Computed values

orthorhombic Hf0.5Zr0.5O2(100) slab supported on non-crystalline SiO2, O vacancy with added H (charge +1; 0.8 Å into the orthorhombic Hf0.5Zr0.5O2 from the interface; nearest its centre are H at 0.0 Å, Zr at 2.0 Å and Hf at 2.0 Å) in a stack by PBEsol on HSE06 geometries (remark: atoms' shifts narrowly missed their lab check; one small model of the interface; the alloy is an ordered stand-in) => initial-state shift in the 3d binding energy of one zirconium atom caused by the defect centered 2.0 Å away 0.63 eV, initial-state shift in the 4f binding energy of one hafnium atom caused by the defect centered 2.0 Å away 0.48 eV, initial-state shift in the 1s binding energy of one oxygen atom caused by the defect centered 2.4 Å away 0.38 eV, initial-state shift in the 1s binding energy of one oxygen atom caused by the defect centered 2.5 Å away 0.30 eV, initial-state shift in the 1s binding energy of one oxygen atom caused by the defect centered 2.6 Å away 0.30 eV, initial-state contribution to the defect-induced O 1s binding-energy shift ΔE_B, averaged over 2 atoms at a distance of 2.7 Å from the defect center 0.25 eV
Ga/h-BN free-standing monolayer with a pentagon-heptagon grain boundary, tilt angle 21.8°, homoelemental N-N bonds (one Ga atom) by rev-vdW-DF2 on r2SCAN+rVV10 geometries (remark: not checked against measurements) => energy barrier for penetration through the sheet from above, measured from the landing site 2.57 eV, energy barrier for penetration through the sheet from below, measured from the landing site 2.57 eV
InP [F-43m], Fe on In's site at the In core of the 30° Shockley partial, Burgers vector 1/6⟨112⟩, line along ⟨110⟩, glide plane (111), core structure: glide set, with its core atoms paired along the line, one defect per 16.7 Å of line by r²SCAN (remark: not checked against measurements; includes the potential of a charged line, which depends on the cell) => (+1/0) transition level above the bulk valence band maximum for the defect at the dislocation core 0.95 eV
La2O3(0001) (hexagonal, hydroxylated, 10.0 OH/nm²), surface O atom (bonded to H and 2 La, and to Ti of the adsorbate; 0.1 Å above the adsorbate-free surface's top heavy atom) beside the adsorbed product of the step O-H* + Ti(NMe2)4 → O-Ti(NMe2)3* + HNMe2, areal coverage of 0.83 per square nanometer by r2SCAN on r2SCAN+rVV10 geometries (remark: one of several forms of this termination; the surface is metastable, as it has a lower form; the product may have lower forms; a little less sure, as it converged slowly) => Bader charge on core-ionised O, counting the hole's positive charge -0.85 e
amorphous Al2O3 surface with F at an areal density of 7.2 atoms/nm², Si atom (bonded to 2 H and 2 I) of intact adsorbed SiH2I2, areal coverage of 0.90 per square nanometer by r2SCAN ΔSCF on r2SCAN+rVV10 geometries (remark: its lab check passed, but had no case like this; one small patch, and a learned potential made the glass; the surface is metastable, as it has a lower form) => Si 2p3/2 core ionization energy (relative to the vacuum level of the surface with no adsorbate, calibrated using one experimental peak) 108.11 eV
amorphous GaZnO_x (Ga/Zn = 1/1), Ga atom (bonded to 4 O; 3.21 Å from the defect) at an O vacancy holding two H (charge +2; as one H on metal and a hydroxyl; the missing O was bonded to 2 Ga and 1 Zn; nearest metals Ga at 1.8 Å, Zn at 2.2 Å, Ga at 2.9 Å, Zn at 3.1 Å and Ga at 3.2 Å) by HSE06 on r2SCAN geometries (remark: such values missed their lab check; a learned potential made the glass) => ⁷¹Ga NMR quadrupolar coupling parameter C_Q 14.4 MHz
Ruddlesden-Popper form of Ba4Ti3O10, stress-free, space group Fmm2, the ideal Ruddlesden-Popper cell's axes a ≤ b, single domain at 0 K and fixed strain by r2SCAN+rVV10 with PBEsol's Born charges and ε∞ (remark: this method missed its lab check; functionals disagree over twofold along one direction; the cell is polar, so this may be a frozen ferroelectric's response) => static dielectric constant along a 48.8, static relative permittivity along the b axis 48.8, static permittivity parallel to the c axis 37.9
bare Si(100) in the p(2×2) buckled-dimer reconstruction, C atom (bonded to N and 3 C) of intact adsorbed Ta(NtBu)(NEt2)3, areal coverage of 0.42 per square nanometer by PBEsol ΔSCF on r2SCAN+rVV10 geometries (remark: not checked against measurements; at best metastable, as a reacted form is lower) => core-level C 1s binding-energy shift (relative to C bonded to N and 3 C in gaseous Ta(NtBu)(NEt2)3) 0.40 eV
HfO2(001) (monoclinic, hydroxylated, bridging OH at 7.6 nm⁻²), Sn atom (in C8H25N4Sn; bonded to 4 N, and to 2 O of the surface) of reacted Sn(NMe2)4 (turned into C8H25N4Sn (with H from the slab, on Hf and O)), areal coverage of 0.95 per square nanometer by HSE06 ΔSCF on r2SCAN+rVV10 geometries (remark: its lab check passed, but had no case like this; its calibration, in a metal, may not carry over; other products may be lower) => Sn 3d5/2 core ionization energy (relative to the vacuum level of the surface with no adsorbate, calibrated using one experimental peak) 491.80 eV
amorphous In-Ga-Zn oxide (In:Ga:Zn = 2:3:1), O atom (bonded to 1 Ga and 3 Zn; 3.35 Å from the defect) at an O vacancy (charge 0; the missing O was bonded to 2 Ga and 1 Zn; nearest metals Ga at 1.6 Å, Ga at 1.7 Å, Zn at 2.7 Å, Ga at 3.4 Å and Zn at 3.5 Å) by r²SCAN (remark: such values missed their lab check; a learned potential made the glass; the sign means little, as η is near 1) => ¹⁷O C_Q -2.54 MHz, EFG tensor asymmetry 0.97
wurtzite gallium nitride, Sn-vacancy pair (Sn_{Ga}–v_{Ga}), charge +1, spin 3/2, about Cs symmetry, nucleus: Ga with 4 N at 1.93 to 1.95 Å, 3.91 Å from the atom with the most spin by r2SCAN on HSE06 geometries (remark: the ground state is unsure) => C_Q(⁶⁹Ga) 11.9 MHz, integrated spin magnetization in the atom's Voronoi volume -0.004 electrons
bare MgO(100), ordered monolayer of the phosphonic acid C10H6F17O3P (R-PO(OH)2 → RPO3H* + H*, R = 1H,1H,2H,2H-perfluorodecyl, H* on a surface anion) by optB88-vdW on rev-vdW-DF2 geometries (remark: not checked against measurements; a small difference, which magnifies errors) => reaction energy per additional molecule as coverage goes from 2.84 to 3.25 nm⁻² (negative if favourable) -5.4 eV